Calculated properties

FePTe (P2_1/c), neutral Va_{Te} defect, calculated in a cell of 36 atoms by mTASK (remark: doubtful) -> total spin moment ms of the cell 4 μB, maximum atom-resolved spin moment 2.273 μB
ZnIn2S2Se2 (P1), Cu substituting for Zn, 1 in 5 by LDA -> total spin moment ms of the cell 0.989 μB, maximum atom-resolved spin moment 0.248 μB
Rb3PtH5 (P4/mbm), neutral Rb_{i} defect, calculated in a cell of 36 atoms by r2SCAN (remark: doubtful: the moment doesn't fit the electron count, so bands are partly filled on this k-mesh) -> total spin moment ms of the cell 0.527 μB, maximum atom-resolved spin moment 0.023 μB
La2Sn2O7 (Fd-3m), Ti substituting for La, 1 in 8 by r2SCAN -> total spin moment ms of the cell 1 μB, maximum atom-resolved spin moment 0.735 μB
In2TiO5 (Cmcm), neutral Va_{In} defect, calculated in a cell of 48 atoms by LDA -> total spin moment ms of the cell 3 μB, maximum atom-resolved spin moment 0.672 μB
Y2OS2 (P2_1/c), I_{S} defect (5-fold site), substituted fraction x = 1/16 by optPBE-vdW -> total spin moment ms of the cell 0.981 μB, maximum atom-resolved spin moment 0.091 μB
Fr2CuF6 (Fm-3m), Zn_{Cu} defect, substituted fraction x = 1/4 by r2SCAN+rVV10 -> total spin moment ms of the cell 1 μB, maximum atom-resolved spin moment 0.507 μB
Li2MgBr4 (Cmmm), Bi_{Mg} defect, substituted fraction x = 1/8 by AM05 -> total spin moment ms of the cell 1 μB
Li2MnF5 (P-1), Cl_{F} defect (next to 2 Li and 2 Mn), substituted fraction x = 1/20 by r2SCAN -> total spin moment ms of the cell 0.000 μB, maximum atom-resolved spin moment 3.399 μB
Tl2Cr2PbO8 (R-3m), neutral Va_{O} defect (site 1 of 2), calculated in a cell of 26 atoms by r2SCAN -> total spin moment ms of the cell 2 μB
ordered Ga0.5Al0.5P0.625As0.375 (Pmm2), neutral P_{Ga} defect (site 2 of 4), calculated in a cell of 32 atoms by rSCAN (remark: doubtful) -> total spin moment ms of the cell 0.193 μB, maximum atom-resolved spin moment 0.023 μB
CaV2O5 (P2_1/m), Hf_{Ca} defect, substituted fraction x = 1/4 by vdW-DF-cx -> total spin moment ms of the cell 0.077 μB, maximum atom-resolved spin moment 1.314 μB
HfSHBr, Ta_{Hf} defect in a sheet, substituted fraction x = 1/9 by r2SCAN -> total spin moment ms of the cell 1 μB, maximum atom-resolved spin moment 0.583 μB
MnCO3 (P2/c), neutral Va_{Mn} defect, calculated in a cell of 40 atoms by PBEsol+U (remark: not the ground state) -> total spin moment ms of the cell 33 μB, maximum atom-resolved spin moment 4.650 μB
Zr2TiS6 (P-3m1), P_{S} defect (site 2 of 3), substituted fraction x = 1/24 by vdW-DF2 (remark: doubtful: the moment doesn't fit the electron count, so bands are partly filled on this k-mesh) -> total spin moment ms of the cell 0.569 μB, maximum atom-resolved spin moment 0.094 μB
ordered Sr0.5Ca0.5O (P4/mmm), F_{O} defect (next to 2 Ca and 4 Sr), substituted fraction x = 1/16 by PBEsol (remark: doubtful: the moment doesn't fit the electron count, so bands are partly filled on this k-mesh) -> total spin moment ms of the cell 0.778 μB, maximum atom-resolved spin moment 0.029 μB
Zn2STe (P3m1), Sb substituting for Zn (site 1 of 8), 1 in 24 by N12 (remark: doubtful: the moment doesn't fit the electron count, so bands are partly filled on this k-mesh) -> total spin moment ms of the cell 0.500 μB, maximum atom-resolved spin moment 0.094 μB
trigonal LiNbO3, In_{Li} defect, substituted fraction x = 1/8 by PBEsol (remark: doubtful: the moment doesn't fit the electron count, so bands are partly filled on this k-mesh) -> total spin moment ms of the cell 0.667 μB, maximum atom-resolved spin moment 0.079 μB
Li2CaPbCl6 (R3), neutral Ca_{Li} defect (site 2 of 2), calculated in a cell of 30 atoms by LDA -> total spin moment ms of the cell 1 μB, maximum atom-resolved spin moment 0.489 μB
Cd5ZnS4Se2 (Cm), neutral Va_{Cd} defect (site 2 of 5), calculated in a cell of 24 atoms by HSE12 (remark: doubtful) -> total spin moment ms of the cell 2 μB
stannite-type Cu2ZnSnS4, Nb_{Cu} defect, substituted fraction x = 1/10 by PBEsol (remark: doubtful: the moment doesn't fit the electron count, so bands are partly filled on this k-mesh) -> total spin moment ms of the cell 0.819 μB, maximum atom-resolved spin moment 0.300 μB
NaTl2AlF6 (Fm-3m), neutral Al vacancy, 40-atom cell by r2SCAN+D3(BJ)-ATM -> total spin moment ms of the cell 1 μB
RbMgBO3 (P213), neutral Rb vacancy, 24-atom cell by EV93 -> total spin moment ms of the cell 1.001 μB, maximum atom-resolved spin moment 0.099 μB
Rb2TeAt6 (I4/m), neutral Te-on-At antisite (5-fold site), 36-atom cell by r2SCAN -> total spin moment ms of the cell 1 μB, maximum atom-resolved spin moment 0.420 μB